1. PbBi2S4 (Pnma): r2SCAN+rVV10 average Bader volume of Pb 24.0 Å³, average Bader volume of Bi 22.1 Å³, average Bader volume of S 26.7 Å³
2. hexagonal Li2Ni12P7 (P-6, no. 174): DFT-r2SCAN L* 78, redness (a*) -3, CIELAB b* 8, C* 8
3. trigonal LiRaCuF6 (P312, no. 149): DFT-r2SCAN V_zz at the Cu nucleus 0.71 ×10²¹ V/m², EFG asymmetry parameter η at the Cu site 0.01, Cu NQCC (absolute value) 3.79 MHz, Cu NQR frequency ν_NQR (highest line) 1.89 MHz, V_zz at the F nucleus 11.9 ×10²¹ V/m², EFG asymmetry parameter η at the F site 0.08
4. monoclinic Sr2NbMoO6 (C2/m, no. 12): DFT-r2SCAN average spin moment m_s per Mo site including the moments it induces 2.79 Bohr magnetons